First-principles data

orthorhombic Tl₂GeClBr₃ in No. 71 / DFT-r2SCAN / E_form: -0.94 eV/atom
cubic RuAgP in No. 216 / DFT-HSE06 (remark: doubtful: it includes the strain energy of another functional's geometry) / E_form: 0.08 eV/atom
Ba2FeZnN in P4/mmm / DFT-PBEsol (remark: not the ground state; doubtful) / E_form: -0.27 eV/atom
rhombohedral Hg₂Zn₃S₂Te₃ in No. 160 / DFT-PBEsol / E_form: -0.32 eV/atom
orthorhombic Tl₂Cu₂STe in No. 38 / DFT-HSE06 / E_form: -0.25 eV/atom
monoclinic C₄H₉Cl₂F₃O₃PTeSb in No. 14 / HSE06+D3(BJ) / E_form: -0.67 eV/atom
orthorhombic ordered K₀.₂Na₀.₈Br in No. 71 / DFT-PBEsol / E_form: -1.70 eV/atom
tetragonal Ba₂Pb₄HfO₈ in No. 139 / DFT (LDA) (remark: doubtful: it includes the strain energy of another functional's geometry) / E_form: -2.20 eV/atom
CaN6 in P21/m / PBEsol+D3 / E_form: -0.40 eV/atom [experimental value: CaN6 (Fddd): formation enthalpy = 3.5 kcal/mol, or 0.0217 eV/atom (298 K)]
tetragonal CrRh₁₂Zn₃ in No. 123 / PET-OMat-S (machine-learned potential) / E_form: -0.12 eV/atom
Cd2Zn4SeTe5 in P3m1 / PET-OMat-S (machine-learned potential) / E_form: -0.47 eV/atom
CsMgP in P4/nmm / r2SCAN+D4 / E_form: -0.78 eV/atom